{"formula": "molybdenum indium telluride (Mo3InTe3)", "sg": "P63/m", "case": "biaxial ε∥ = +1.5%, (0001) plane", "xc": "r2SCAN", "unit cell dimension a [Å]": 9.762, "lattice parameter c [Å]": 4.577, "density ρ [g/cc]": 6.907, "mean nearest-neighbour distance [Å]": 2.869, "distance from molybdenum to the closest atom in its first coordination shell [Å]": 2.637, "largest Mo–ligand distance in the first coordination shell [Å]": 2.885, "experiment": "unstrained Mo3InTe3 (P63/m): a = 9.38, c = 4.58 Å"}
{"formula": "potassium scandium tin oxide (KScSn2O6)", "sg": "Amm2", "case": "8 GPa", "xc": "PBE0", "theoretical band gap Eg [eV]": 4.4}
{"formula": "ordered NiSi0.25Ge0.75", "sg": "Pm", "case": "biaxial ε∥ = +1%, (001) plane", "xc": "PBE", "D(E) averaged from about 0.2 eV below to about 0.2 eV above EF [states/eV per atom]": 0.306, "E_strain [meV/atom]": 1.889, "mean biaxial stress (tension positive) [GPa]": 2.181}
{"formula": "strontium hafnium tin oxide (Sr2HfSnO6)", "sg": "P4/mmm", "case": "input structure in space group P4mm", "xc": "r2SCAN", "remark": "doubtful: it includes the strain energy of another functional's geometry", "structural energy difference relative to the P4/mmm form [meV/atom]": -0.43}
{"formula": "PrScAgZn intermetallic", "sg": "P4mm", "xc": "WC", "net magnetization [μ_B/atom]": 0.6}
{"formula": "Pd4GeTi", "sg": "P-6m2", "xc": "SevenNet-l3i5 (machine-learned potential)", "remark": "without LO-TO splitting", "ω_max(Γ) [cm^-1]": 220}
{"formula": "CdBeSSe", "sg": "R3m", "xc": "PBEsol", "cell volume per atom [Å3/atom]": 21}
{"formula": "tin lead oxide (Sn3PbO4)", "case": "two-dimensional crystal, uniaxial strain of +1.6% in the sheet plane, transverse to the shortest primitive vector, no Poisson relaxation", "xc": "PET-MAD-S 1.6 (machine-learned potential)", "remark": "without LO-TO splitting", "ω_max(Γ) [cm^-1]": 534}
{"formula": "chromium gallium boride (Cr3GaB4)", "sg": "Pmmm", "xc": "PET-OMat-S (machine-learned potential)", "isotropic shear modulus μ (Hill approximation) [GPa]": 110.1, "Young's modulus (Voigt–Reuss–Hill average) [GPa]": 282.4}
{"formula": "Ba2AsVO6", "sg": "Amm2", "xc": "PBE", "remark": "doubtful: the k-mesh, or the interpolation on it, may be too coarse", "maximum site-projected spin moment [μ_B]": 0.668}
{"formula": "PtNi3Ga4 intermetallic", "sg": "Cmmm", "xc": "SevenNet-0 (machine-learned potential)", "remark": "doubtful: it relaxed to a cell whose proportions differ from the given one's by over 8%; without LO-TO splitting", "ω_max(Γ) [cm^-1]": 231}
{"formula": "zirconium tantalum silicide (ZrTaSi4)", "sg": "C2/m", "xc": "WC", "D(E) averaged from about 0.4 eV below to about 0.4 eV above EF [states/eV per atom]": 0.402}